We ran r2SCAN on Hf5Ti2B2 (P21/m) and found that its energy of formation is -0.37 eV per atom.

We ran r2SCAN on magnesium iridium oxide (Mg2IrO4) (#20) and found that its energy of formation is -2.03 eV per atom.

When tantalum niobium carbide (Ta2Nb4C5) (#12) is calculated with r2SCAN, the energy of formation is -0.72 eV per atom.

When Ni2TiS4 (Imma) is calculated with r2SCAN, the energy of formation is -0.89 eV per atom.

When tantalum niobium iron hydride (Ta4Nb2Fe7H3) (#155) is calculated with r2SCAN, the energy of formation is -0.06 eV per atom.

Measurements on MnSiO3 (rhodonite, P-1) find a formation enthalpy of -1320.9 kJ/mol (298.15 K). When MnSiO3 (#148) is calculated with r²SCAN+U, the energy of formation is -2.60 eV per atom.

We ran r2SCAN on copper hafnium oxide (Cu2HfO3) (#15) and found that its energy of formation is -1.97 eV per atom.

When Ag2ZnPtS4 (P1) is calculated with r²SCAN+rVV10, the energy of formation is -0.40 eV per atom.

When nickel gold selenide (Ni2Au2Se5) (#6) is calculated with r²SCAN+rVV10, the energy of formation is -0.11 eV per atom.

When SrYO(BO3) (#62) is calculated with r2SCAN, the energy of formation is -3.35 eV per atom.

We ran r²SCAN+rVV10 on the Ba-Sr-Pb-Sn compound Ba2SrPb2Sn4 (#164) and found that its energy of formation is -0.65 eV per atom.

When hafnium indium bismuth selenide (HfInBiSe) (#35) is calculated with r²SCAN+rVV10, the energy of formation is -0.66 eV per atom.

We ran r2SCAN on copper titanium oxide (Cu2TiO4) (#10) and found that its energy of formation is -1.78 eV per atom.

We ran r2SCAN on Y2Mo2O7 (Fd-3m) and found that its energy of formation is -2.90 eV per atom.

When GaAlBN3 (#1) is calculated with r2SCAN, the energy of formation is -1.17 eV per atom.

We ran r2SCAN on TiMoFeRu3GaGe (#129) and found that its energy of formation is -0.35 eV per atom.